Simulation summary

With r2SCAN+rVV10, we obtain for a 2-atom Rh cluster on Ru(0001), with a full layer of H in fcc hollows (lowest form found, including any reaction with the surface) (remark: it reacts with the surface, and a lower structure may well be missing) a shortest Rh-Rh distance within the cluster of 2.64 Å, a shortest distance to a surface H atom of 1.74 Å, a net Bader charge on the cluster of 0.20 e, a net Hirshfeld spin moment on the cluster of 0.0 μB and an adhesion energy against the free cluster frozen in this shape (positive if bound) of 7.05 eV. Calculations on the +2 charge state of a peroxide created by self-trapping of holes in a-Ga-Zn-O (Ga-to-Zn ratio of 1 to 1) (on atoms within a few Å of an O site at the top of the valence band, originally bonded to Zn at 1.86 Å, Ga at 1.97 Å, Zn at 2.01 Å, Zn at 2.01 Å) with HSE06 (relaxed in HSE06) (remark: a learned potential made the glass; not checked against measurements, and a related check on crystals missed; one site in one model) yield an effective correlation energy U of -0.44 eV. Calculations on layered hexagonal (held flat) AlN with Mg on 16.7% of the cation sites and Ta on 8.33% of the cation sites (clamped to the wurtzite phase's (0001) plane at +1% biaxial strain, one quasi-random Al36Mg8Ta4N48 cell) with r2SCAN+rVV10 (remark: not checked against measurements) yield an energy relative to the wurtzite film of 246.3 meV per formula unit. Calculations on the reaction F(g) → F(surface) on F/AlN(10-10) with 8.6 F atoms nm⁻² adsorbed on the originally clean surface (0.93 nm² cell) with rev-vdW-DF2//r2SCAN+rVV10 (remark: not checked against measurements; a rebuilt layer, which a real surface needn't reach) yield a mean reaction energy (from zero up to this coverage) of -5.30 eV. With ωB97M-V//r2SCAN+rVV10, we obtain for the reaction [C2H3O2]* + Ru(chd)(CO)3 → [C2H3O2]Ru(chd)(CO)2* + CO (Ru(chd)(CO)3 = tricarbonyl(1,3-cyclohexadiene)ruthenium) at a full inhibitor layer of acetic acid (bound by AcOH + NH2* → C2H3O2* + NH3; 4.3 per nm²), less one molecule per cell, on amorphous Si3N4 with 4.3 NH2 and 4.3 NH per nm² (1.16 nm² cell) (remark: not checked against measurements; its edge-sharing tetrahedra may be unusually reactive; one patch of a glass that a learned potential made; the separated products may be too high; the slab has a lower form) a reaction energy (from the separated reactants to the separated products) of 0.63 eV. With r2SCAN on r2SCAN+rVV10 geometries, we obtain for the reaction Si-CH3 + H2 → Si-H + CH4 of one molecule with one Si-CH3 bond in OSG (SiCOH) with one methyl group per Si atom (modeled as Si$_{22}$C$_{22}$O$_{33}$H$_{66}$) (at one 1.85 Å bond picked for a low product, with the attacked Si bonded to 3 O and 1 C, and the leaving C to 3 H and 1 Si at angles of 110°, 110° and 113° to the bond) (remark: not checked against measurements; the glass is a bond-switching model) an energy of the molecule beside the bond before it reacts (relative to the free gas and the empty glass) of 0.12 eV. With r2SCAN+rVV10, we obtain for TiCl4 adsorbed on bare wurtzite ZnO(10-10) (coverage 0.75 per nm², reacted: split into TiCl3 (on O and Zn) and Cl (on Zn), 1 Ti-Cl bond opened) (remark: not checked against measurements; other products may be lower) a reactive adsorption energy from the gas (negative if exothermic) of -3.44 eV. With DFT (PBEsol), we obtain for rutile TiO2 with 2 Al for Ti and 1 O vacancy in 16 formula units (lowest arrangement found, (110) film strained 50% of the way to the lattice of IrO2, space group Cm) (remark: not checked against measurements; the rutile cell can't hold a distortion that may lower it; for one orientation of the dopants) a strain energy relative to the stress-free cell of 39.9 meV per formula unit, a mean in-plane stress (positive if tensile) of 5.1 GPa, a strain imposed on the film's plane through the basal lattice constant (positive if tensile) of -1.17 % and a strain imposed on the film's plane through lattice constant c (positive if tensile) of 3.78 %. With r2SCAN+rVV10, we obtain for HCl-dosed m-HfO$_2$(-111), initially clean, at an uptake of 3.1 HCl nm⁻² (1.31 nm² cell) (remark: a rebuilt layer, which a real surface needn't reach) a mean Bader charge (added Cl bonded to 1 Hf) of -0.71 e and a mean Cl-Hf bond length (added Cl bonded to 1 Hf) of 2.503 Å. With r2SCAN ΔSCF, we obtain for an O atom (of a hydroxyl; neighbours Ga at 1.90 Å (which has 5 O), Ga at 2.01 Å (6 O); H at 0.969 Å; 0.97 Å from the defect) at interstitial H (charge +1; as a hydroxyl; nearest metals Ga at 2.3 Å, Ga at 2.6 Å, Ga at 2.7 Å, Ga at 2.8 Å and Ga at 2.9 Å) in amorphous Ga2O3 (remark: a learned potential made the glass; includes a lasting rearrangement of the glass; without the cell's charged background, about 0.2 eV higher per unit of positive charge) a core-level O 1s binding-energy shift (relative to its element's mean in the defect-free film) of 1.39 eV. With HSE06 hybrid DFT, we obtain for Re on Mo's site beside an adatom of H in free-standing monolayer 2H-MoSe2 (remark: the same atoms are lower as another defect; such sites, shapes and spins missed their lab check) a net spin moment (charge +1) of 1 μB, a distance from the Re atom to its nearest neighbour, Se (charge +1) of 2.47 Å, a Bader charge of the Re atom (charge +1) of 0.64 e, a distance from the H atom to its nearest neighbour, Se (charge +1) of 1.51 Å, a height of the H atom above the sheet's outer atomic plane (charge +1) of 1.18 Å and a Bader charge of the H atom (charge +1) of -0.06 e. With ωB97X-D3(BJ), we obtain for gaseous PdO (name: palladium monoxide) a Pd-O distance of 1.850 Å.